Calculated properties

Zr2CuAs3 (P-4m2) / DFT-r2SCAN / unscreened intraband plasma energy 4.04 eV / minimum unscreened plasma energy over polarizations 2.11 eV / lowest plasmon excitation energy 18.36 eV / fraction of incident sunlight absorbed by an opaque specimen 47 % / T_vis of a 10 nm film 29 % / width of the hyperbolic region 0.00 eV
Ag5Sn2Se7 (C2) / r²SCAN+rVV10 / Ag-4d N(E_F) per eV per Ag atom 0.31 / Sn-5s N(E_F) per eV per Sn atom 0.008 / Sn-5p N(E_F) per eV per Sn atom 0.036 / Se-4p N(E_F) per eV per Se atom 0.60
intermetallic RuRhPt2 (I-4m2) / DFT-r2SCAN / spectral reflectance R(λ) at 450 nm 77 % / spectral reflectance R(λ) at 550 nm 78 % / spectral reflectance R(λ) at 633 nm 79 % / spectral reflectance R(λ) at 650 nm 80 %
EuBiO2I (P2_1/m) / DFT-HSE06 / calculated minimum vertical gap between the valence and conduction bands 1.68 eV